Computed values

Ga3PAsSb (#156) | GGA-PBEsol | calculated energy band gap: 0.00 eV
InGaSeTe, 2D sheet, double layer, interlayer rotation 180°, Se at the Te top site | rev-vdW-DF2 (remark: doubtful: the differences between the cells may be largely numerical noise or rounding) | interlayer binding energy of the bilayer: 0.150 J/m²
WZ aluminium arsenide | PBE+D3(BJ) | mh* (harmonic average over directions): 0.295 m_0
Ag-Cu-Al compound AgCuAl (#107) | MACE-MPA-0 (machine-learned potential) | Hill-averaged shear modulus GH: 22.49 GPa | Young's modulus (Voigt–Reuss–Hill average): 62.69 GPa | C11: 99.11 GPa | C12: 96.22 GPa | C13: 94.19 GPa | C33: 128.7 GPa
molybdenum(IV) telluride, 2D sheet, untwisted bilayer, Te facing a hollow of the other layer | HSE (remark: doubtful) | CBM depth below vacuum: 3.67 eV
Sc2V2AlGaAs2 (#6), 1/1 superlattice | GGA-PBEsol | calculated energy band gap: 0.00 eV
molybdenum tantalum sulfide (MoTaS4) (#187) | LDA | N(E) within ~0.4 eV of EF: 0.332 states/eV per atom
indium(II) selenide, 2D sheet, double layer, interlayer rotation 180°, Se at the In top site | HSE06@PBE | CBM depth below vacuum: 4.37 eV
Co-Pt-Ni compound CoPtNi (#156) | PET-OMat-S (machine-learned potential) | formation energy: 0.00 eV/atom
sodium zinc telluride (Na2Zn3Te4) (#215) | GGA-PBE | electron effective mass: 0.09 m_0
iron manganese nickel boride (Fe2MnNiB4) (#6), 1/1 superlattice | GGA-PBEsol | cell volume per atom: 7.9 Å³ per atom
rutile (titanium(IV) oxide) | PET-OMat-S (machine-learned potential) | C44: 116.6 GPa | ν_VRH: 0.275 | longitudinal wave speed cL in a polycrystal: 9.307 km s⁻¹ | transverse elastic wave velocity in the polycrystal: 5.185 km s⁻¹ | Debye temperature from elastic wave velocities: 780.0 K [observed: C44 = 125 GPa (rutile, single crystal, 293 K), Poisson's ratio = 0.28 (rutile), longitudinal speed of sound = 9.21 km/s (rutile, isotropic polycrystalline average), transverse speed of sound = 5.137 km/s (rutile, single crystal, 298 K, Hill average from single-crystal constants, ultrasonic pulse), Debye temperature = 781 K (rutile, from elastic constants, averaged acoustic velocities)]
L10 NiPd, 1/1 superlattice | GGA-PBE | formation energy: 0.03 eV/atom
Ru-Rh-Co compound RuRhCo2 (#156) | GGA-PBEsol | cell volume per atom: 12.0 Å³ per atom
Y-Ir-Mg compound YIrMg (#74) | GGA-PBE | cell volume per atom: 20.3 Å³ per atom
Cd2AsI, sheet, two layers, turned 180°, I over As | rSCAN | CBM depth below vacuum: 4.02 eV
Mg3Zn3S4Se2 (#146), 1/1 superlattice | GLLB-SC | electron effective mass: 0.20 m_0
Ti2Cr2CN3 (Cmmm), 1 + 1 superlattice | MACE-MPA-0 (machine-learned potential) | Debye temperature from elastic wave velocities: 706.6 K
NiClBr, 2D sheet | PBEsol+U | maximum spin magnetic moment on a single atom: 1.632 Bohr magnetons
Hf2SO (#187) | GGA-PBEsol | calculated density: 11.93 g/cm3 | ⟨dNN⟩: 2.413 Å | a: 3.157 Å | c lattice constant: 6.533 Å | average bond length from Hf to its 6 closest atoms: 2.449 Å
HfTi (P-6m2), 3 + 3 superlattice | SCAN | N(E) within ~0.4 eV of EF: 0.989 states/eV per atom
potassium thallium lead iodide (KTlPb2I6) (#12), 2/2 superlattice | r²SCAN | electron effective mass: 0.42 m_0
PdPtGeSi (Pm), 1 + 1 superlattice | GGA-PBE | calculated density: 10.45 g/cm3 | ⟨dNN⟩: 2.467 Å | a: 5.715 Å | lattice parameter b: 3.634 Å | c lattice constant: 6.155 Å | conventional-cell β: 90.12 degrees
SnGeSTe (#99) | r²SCAN (remark: doubtful: it includes the strain energy of another functional's geometry) | formation energy: -0.19 eV/atom
Hf4CN (I-4m2) | GGA-PBEsol | N(E) within ~0.4 eV of EF: 0.446 states/eV per atom
VSSe, 2D sheet, bilayer, 0° twist, Se atop Se | LDA (VWN) | N(E) within ~0.2 eV of EF: 0.826 states/eV per atom | maximum spin magnetic moment on a single atom: 0.000 Bohr magnetons
cadmium diiodide, 2D sheet, two monolayers in the same orientation, iodine above cadmium | LDA | ionisation energy: 6.30 eV
Ti2Pt2SiGe (#115), 2/2 superlattice | GGA-PBE | mh* (harmonic average over directions): 0.704 m_0
dibismuth triselenide, 2D sheet, bilayer, 0° twist, Se atop Se | LDA | interlayer binding energy of the bilayer: 0.111 J/m²
TiNbCuRuAl4 (#115), 2/2 superlattice | GGA-PBEsol | calculated energy band gap: 0.00 eV
ordered Sn0.5Si0.5O2 (#113) | BLYP+D3(BJ) (remark: doubtful: it includes the strain energy of another functional's geometry) | formation energy: -2.16 eV/atom
calcium cobalt oxide (CaCoO2) (#123) | rigid-ion Morse (force field) (remark: doubtful: it relaxed to a cell whose proportions differ from the given one's by over 8%) | cell volume per atom: 12.2 Å³ per atom